Calculations on CsBrF2 (Pnnm, No. 58) (under 4 GPa) with DFT (r2SCAN) yield a first-shell F bond distance (max.) of 1.965 Å and a relative volume change of -21.54 %.
With DFT (r2SCAN), we obtain for KRbBr2F2 (Cmcm, No. 63) ((100) plane strained biaxially by +1.5%) a first-shell F bond distance (max.) of 2.850 Å and a strain component in the direction normal to (100) of -0.948 %.
With DFT (r2SCAN), we obtain for Ca5B3O9F (Cm, No. 8) (under 6 GPa) a first-shell F bond distance (max.) of 2.378 Å and a relative volume change of -5.392 %.
Calculations on VNbMgO2F8 (Cm, No. 8) with r2SCAN+D3(BJ) yield a first-shell F bond distance (max.) of 1.993 Å.